Task: estimate the r2SCAN+rVV10 result for the reaction O-Hf(NEt2)3* + H2O + H2O → O-Hf(NEt2)2(OH)* + HNEt2 + H2O (co-reactant's ligand exchange; following O-H* + Hf(NEt2)4 → O-Hf(NEt2)3* + HNEt2; the grafted Hf is bonded to one O and one OH of the surface) on α-cristobalite SiO2(101) with single silanols (one OH per surface Si) at 4.9 per nm² (1.63 nm² surface cell) (remark: other bonds change too).
Answer: change in zero-point energy from the separated reactants to the separated products 0.13 eV

Task: estimate the binary-encounter-Bethe (BEB) theory on Hartree-Fock orbitals with an ωB97M-V threshold result for gaseous Co(allyl)(CO)3 (name: (allyl)tricarbonylcobalt) (remark: not checked against measurements; its ionization threshold is unsure; Hartree-Fock's electronic state may differ from DFT's).
Answer: 8 eV total electron ionisation (EI) cross-section 0.104 Å², 10 eV total electron ionisation (EI) cross-section 0.537 Å², 12 eV total electron ionisation (EI) cross-section 1.06 Å², 15 eV total electron ionisation (EI) cross-section 2.01 Å², 20 eV total electron ionisation (EI) cross-section 4.46 Å² and 30 eV total electron ionisation (EI) cross-section 9.68 Å²

Task: estimate the PBE0-D3(BJ)/SMD//B3LYP-D4 result for the attack of two HF molecules in water that cleaves the In–O bond of In(OH)2(H2O)-OIn(OH)2(H2O) (a molecular model of In2O3) (3 extra explicit H2O, [preassociated etchant] = 1 M, via initial coordination of the entering group to the metal) (remark: this method missed its lab check; the metal has fewer neighbors than in many solids, so may react far more easily than its film; the metal may hold too few waters; ωB97M-V's barriers on metals are below measured ones; forms with a further bridge, which can be much lower, were left out).
Answer: maximum Gibbs energy rise from the reactants or any minimum to a later transition state at 25 °C 33.4 kJ/mol and log10 of the Eyring rate constant per bond (s⁻¹) at 25 °C and 1 M preassociated etchant 6.9

Q: What does RPBE on rescaled rev-vdW-DF2 geometries give for O substituting for one Co atom at a depth of 0.1 Å in Co/Si-terminated CoSi(100) (oxygen relaxes away from the ideal site) (remark: the same calculation in rev-vdW-DF2 missed its lab check on pure metals; the clean slab may be magnetic)?
A: The ΔE_subst with H2O(g) → O + H2(g) as the O source and ferromagnetic Co(s) as the Co sink is 0.23 eV.

Q: What does DFT (r2SCAN) give for a Ga atom (neighbours O at 1.86, 1.86 and 1.87 Å; H at 1.53 Å; nearest metal Zn at 2.88 Å; 1.53 Å from the defect) at interstitial H (charge -1; as H on metal; nearest metals Ga at 1.5 Å, Ga at 2.3 Å, Zn at 2.5 Å, Zn at 3.0 Å and Ga at 3.1 Å) in amorphous InGaZnO_x (In/Ga/Zn molar ratio 1/1/4) (remark: not checked against measurements; a learned potential made the glass; usually not the lowest form at this charge; without the cell's charged background, about 0.2 eV higher per unit of positive charge; with the core hole its sign may differ)?
A: The initial-state Ga 1s binding energy relative to the average for gallium in the defect-free film is -0.23 eV and the initial-state Ga 1s core-level binding energy shift relative to the same atom in the defect-free structure is -0.57 eV.

Q: What does LAK on r2SCAN geometries give for an O atom (bonded to 1 In and 2 Ga at 1.85 to 2.24 Å) in amorphous InGaZnO_x (In/Ga/Zn molar ratio 2/1/1) (pristine, quenched model 2) (remark: such values missed their lab check; a learned potential made the glass)?
A: The ¹⁷O quadrupole coupling constant (C_Q) is 4.18 MHz.

Task: estimate the optB88-vdW//rev-vdW-DF2 result for the elementary step SiHCl* + * → SiCl* + H* on Cu(111) (remark: the same calculation in rev-vdW-DF2 missed its lab check).
Answer: activation barrier relative to the adsorbed reactant 0.31 eV

Q: What does scalar-relativistic PBE0 give for the F + Hg system (two neutral atoms in free space) (lowest electronic state found, head-on collision, vs. center-of-mass energy) (remark: not checked against measurements)?
A: The internuclear separation at closest approach for E = 1 eV is 1.637 Å, the internuclear separation at closest approach for E = 3 eV is 1.549 Å, the internuclear separation at closest approach for E = 10 eV is 1.391 Å, the internuclear separation at closest approach for E = 30 eV is 1.200 Å, the internuclear separation at closest approach for E = 100 eV is 0.956 Å and the internuclear separation at closest approach for E = 300 eV is 0.732 Å.